DFT results

According to r2SCAN+rVV10 with HSE06 band edges, a fluorine dopant on a sulfur site in Ag2CdSnSe2S2 (Fmm2) has a transition level ε(+/-) measured from the VBM of 0.70 eV and a transition level ε(+/-) measured down from the CBM of 0.20 eV.
According to HSE, the magnesium-magnesium pair (Mg_Si–Mg_Si) in 4H-silicon carbide (P63mc) (remark: Mg_Si–Mg_Si(-4) may not be converged; Mg_Si–Mg_Si can rearrange into a lower defect) has a transition level ε(3-/4-) measured from the VBM of 2.63 eV and a transition level ε(3-/4-) measured down from the CBM of 0.51 eV.
At the r2SCAN with HSE06 band edges level, a manganese dopant on a magnesium site in magnesium orthotellurate (R-3) shows a transition level ε(2+/+) measured from the VBM of 1.61 eV, a transition level ε(2+/+) measured down from the CBM of 3.48 eV, a transition level ε(+/0) measured from the VBM of 2.66 eV and a transition level ε(+/0) measured down from the CBM of 2.44 eV.
According to r2SCAN with HSE06 band edges, a silicon dopant on a gallium site in α-Ga4GeO8 (C2/m) (site 4i at 0.46 0 0.28) has a transition level ε(+/0) measured from the VBM of 4.21 eV and a transition level ε(+/0) measured down from the CBM of 0.04 eV.